Compound, Functional, Remark, Result
SiHOC(CH₃)(CHC(CH₃)(O)) adsorbed on the Mo (111) facet, RPBE//rev-vdW-DF2, the same calculation in rev-vdW-DF2 missed its lab check, "formation energy referenced to gas-phase CH₄, H₂O, SiH₄ and H₂ 3.61 eV"
reaction Ta(HN(CH3)2)(N(CH3)2)2(NH2)* → Ta(N(CH3)2)2(NH2)* + HN(CH3)2* on N-terminated ε-TaN(10-11), r2SCAN+rVV10//rev-vdW-DF2, the same calculation in rev-vdW-DF2 missed its lab check, E_a from the adsorbed reactant 0.48 eV